First-principles data

- zinc at a coherent Σ3 (111)[1-10] twin boundary in face-centered cubic iridium, areal solute density 1.3 atoms/nm²: PBEsol (remark: the same calculation in r2SCAN missed its lab check) minimum segregation energy over all sites, relative to the most stable bulk Ir site (negative if bound) -0.21 eV